| formula | system | functional | remark | Ga 2p core-level binding energy shift relative to the Ga average in the defect-free film [eV] |
|---|---|---|---|---|
| low-density a-InGaZnO<sub>4</sub> (ρ = 5.53 g/cm³) | Ga atom (neighbours O at 1.79, 1.82, 1.88 and 1.90 Å; nearest metal In at 2.96 Å; 3.01 Å from the defect) at interstitial H (charge +1; as a hydroxyl; nearest metals In at 2.6 Å, Ga at 2.6 Å, In at 3.0 Å, Ga at 3.0 Å and Zn at 3.5 Å) | LAK ΔSCF on r2SCAN geometries | not checked against measurements; a learned potential made the glass; includes a lasting rearrangement of the glass; without the cell's charged background, about 0.2 eV higher per unit of positive charge | -0.10 |